Computed values

compound & method & remark & result \\
\hline
a-InZnWGaOx (In:Zn:W:Ga = 47:27:16:10) & r²SCAN+rVV10 & a learned potential made the glass; this method failed its lab check; its conductivities tend to be low & vibrational thermal conductivity at 100 K in the Allen–Feldman model 0.411 W m⁻¹ K⁻¹; vibrational thermal conductivity at 150 K in the Allen–Feldman model 0.530 W m⁻¹ K⁻¹; vibrational thermal conductivity at 200 K in the Allen–Feldman model 0.610 W m⁻¹ K⁻¹; vibrational thermal conductivity at 250 K in the Allen–Feldman model 0.665 W m⁻¹ K⁻¹; vibrational thermal conductivity at 400 K in the Allen–Feldman model 0.751 W m⁻¹ K⁻¹; vibrational thermal conductivity at 500 K in the Allen–Feldman model 0.777 W m⁻¹ K⁻¹ \\
a-GaZnOx (Ga:Zn = 63:37) & r²SCAN+rVV10 & a learned potential made the glass; this method failed its lab check; its conductivities tend to be low & vibrational thermal conductivity at 600 K in the Allen–Feldman model 0.908 W m⁻¹ K⁻¹ \\
amorphous Si63Ba37 oxynitride with 51% N & r²SCAN+rVV10 & a learned potential made the glass; this method failed its lab check; its conductivities tend to be low & vibrational thermal conductivity at 600 K in the Allen–Feldman model 0.672 W m⁻¹ K⁻¹ \\
a-As–Te–Se (5 at.% As, 28 at.% Te and 67 at.% Se) & r²SCAN+rVV10 & a learned potential made the glass; this method failed its lab check; its conductivities tend to be low & vibrational thermal conductivity at 100 K in the Allen–Feldman model 0.127 W m⁻¹ K⁻¹; vibrational thermal conductivity at 150 K in the Allen–Feldman model 0.132 W m⁻¹ K⁻¹; vibrational thermal conductivity at 200 K in the Allen–Feldman model 0.133 W m⁻¹ K⁻¹; vibrational thermal conductivity at 250 K in the Allen–Feldman model 0.134 W m⁻¹ K⁻¹; vibrational thermal conductivity at 400 K in the Allen–Feldman model 0.135 W m⁻¹ K⁻¹; vibrational thermal conductivity at 500 K in the Allen–Feldman model 0.135 W m⁻¹ K⁻¹ \\
a-Ge–Sb–Se (8 at.% Ge, 40 at.% Sb and 52 at.% Se) & r²SCAN+rVV10 & a learned potential made the glass; this method failed its lab check; its conductivities tend to be low & vibrational thermal conductivity at 100 K in the Allen–Feldman model 0.141 W m⁻¹ K⁻¹; vibrational thermal conductivity at 150 K in the Allen–Feldman model 0.149 W m⁻¹ K⁻¹; vibrational thermal conductivity at 200 K in the Allen–Feldman model 0.152 W m⁻¹ K⁻¹; vibrational thermal conductivity at 250 K in the Allen–Feldman model 0.154 W m⁻¹ K⁻¹; vibrational thermal conductivity at 400 K in the Allen–Feldman model 0.156 W m⁻¹ K⁻¹; vibrational thermal conductivity at 500 K in the Allen–Feldman model 0.156 W m⁻¹ K⁻¹ \\
amorphous Al61La25Ti14 oxide & r²SCAN+rVV10 & a learned potential made the glass; this method failed its lab check; its conductivities tend to be low & vibrational thermal conductivity at 600 K in the Allen–Feldman model 1.19 W m⁻¹ K⁻¹ \\
a-AlYHfOx (Al:Y:Hf = 49:29:22) & r²SCAN+rVV10 & a learned potential made the glass; this method failed its lab check; its conductivities tend to be low & vibrational thermal conductivity at 600 K in the Allen–Feldman model 1.05 W m⁻¹ K⁻¹ \\
a-Ge–Sb–Te–Se (24 at.% Ge, 43 at.% Sb, 7 at.% Te and 26 at.% Se) & r²SCAN+rVV10 & a learned potential made the glass; this method failed its lab check; its conductivities tend to be low & vibrational thermal conductivity at 600 K in the Allen–Feldman model 0.164 W m⁻¹ K⁻¹ \\
amorphous In49W19Sn18Zn14 oxide & r²SCAN+rVV10 & a learned potential made the glass; this method failed its lab check; its conductivities tend to be low & vibrational thermal conductivity at 600 K in the Allen–Feldman model 0.787 W m⁻¹ K⁻¹ \\
amorphous Ge47Te27Se26 & r²SCAN+rVV10 & a learned potential made the glass; this method failed its lab check; its conductivities tend to be low & vibrational thermal conductivity at 100 K in the Allen–Feldman model 0.157 W m⁻¹ K⁻¹; vibrational thermal conductivity at 150 K in the Allen–Feldman model 0.166 W m⁻¹ K⁻¹; vibrational thermal conductivity at 200 K in the Allen–Feldman model 0.170 W m⁻¹ K⁻¹; vibrational thermal conductivity at 250 K in the Allen–Feldman model 0.171 W m⁻¹ K⁻¹; vibrational thermal conductivity at 400 K in the Allen–Feldman model 0.173 W m⁻¹ K⁻¹; vibrational thermal conductivity at 500 K in the Allen–Feldman model 0.174 W m⁻¹ K⁻¹ \\
a-In–Se–S (8 at.% In, 61 at.% Se and 31 at.% S) & r²SCAN+rVV10 & a learned potential made the glass; this method failed its lab check; its conductivities tend to be low & vibrational thermal conductivity at 100 K in the Allen–Feldman model 0.122 W m⁻¹ K⁻¹; vibrational thermal conductivity at 150 K in the Allen–Feldman model 0.128 W m⁻¹ K⁻¹; vibrational thermal conductivity at 200 K in the Allen–Feldman model 0.130 W m⁻¹ K⁻¹; vibrational thermal conductivity at 250 K in the Allen–Feldman model 0.131 W m⁻¹ K⁻¹; vibrational thermal conductivity at 400 K in the Allen–Feldman model 0.132 W m⁻¹ K⁻¹; vibrational thermal conductivity at 500 K in the Allen–Feldman model 0.132 W m⁻¹ K⁻¹ \\
a-Sn-Zn-In-O (cation ratio Sn:Zn:In = 47:40:13) & r²SCAN+rVV10 & a learned potential made the glass; this method failed its lab check; its conductivities tend to be low & vibrational thermal conductivity at 100 K in the Allen–Feldman model 0.440 W m⁻¹ K⁻¹; vibrational thermal conductivity at 150 K in the Allen–Feldman model 0.579 W m⁻¹ K⁻¹; vibrational thermal conductivity at 200 K in the Allen–Feldman model 0.675 W m⁻¹ K⁻¹; vibrational thermal conductivity at 250 K in the Allen–Feldman model 0.742 W m⁻¹ K⁻¹; vibrational thermal conductivity at 400 K in the Allen–Feldman model 0.844 W m⁻¹ K⁻¹; vibrational thermal conductivity at 500 K in the Allen–Feldman model 0.874 W m⁻¹ K⁻¹ \\
a-Ge–Te–S (21 at.% Ge, 18 at.% Te and 61 at.% S) & r²SCAN+rVV10 & a learned potential made the glass; this method failed its lab check; its conductivities tend to be low & vibrational thermal conductivity at 600 K in the Allen–Feldman model 0.158 W m⁻¹ K⁻¹ \\
amorphous La32Nb28Zr28Bi12 oxide & r²SCAN+rVV10 & a learned potential made the glass; this method failed its lab check; its conductivities tend to be low & vibrational thermal conductivity at 100 K in the Allen–Feldman model 0.383 W m⁻¹ K⁻¹; vibrational thermal conductivity at 150 K in the Allen–Feldman model 0.523 W m⁻¹ K⁻¹; vibrational thermal conductivity at 200 K in the Allen–Feldman model 0.624 W m⁻¹ K⁻¹; vibrational thermal conductivity at 250 K in the Allen–Feldman model 0.695 W m⁻¹ K⁻¹; vibrational thermal conductivity at 400 K in the Allen–Feldman model 0.807 W m⁻¹ K⁻¹; vibrational thermal conductivity at 500 K in the Allen–Feldman model 0.841 W m⁻¹ K⁻¹ \\
a-ZnInSiHfOx (Zn:In:Si:Hf = 35:26:26:13) & r²SCAN+rVV10 & a learned potential made the glass; this method failed its lab check; its conductivities tend to be low & vibrational thermal conductivity at 100 K in the Allen–Feldman model 0.383 W m⁻¹ K⁻¹; vibrational thermal conductivity at 150 K in the Allen–Feldman model 0.498 W m⁻¹ K⁻¹; vibrational thermal conductivity at 200 K in the Allen–Feldman model 0.576 W m⁻¹ K⁻¹; vibrational thermal conductivity at 250 K in the Allen–Feldman model 0.631 W m⁻¹ K⁻¹; vibrational thermal conductivity at 400 K in the Allen–Feldman model 0.721 W m⁻¹ K⁻¹; vibrational thermal conductivity at 500 K in the Allen–Feldman model 0.750 W m⁻¹ K⁻¹ \\
amorphous aluminum titanium oxide (Ti/(Al+Ti) = 0.12) & r²SCAN+rVV10 & a learned potential made the glass; this method failed its lab check; its conductivities tend to be low & vibrational thermal conductivity at 600 K in the Allen–Feldman model 1.89 W m⁻¹ K⁻¹ \\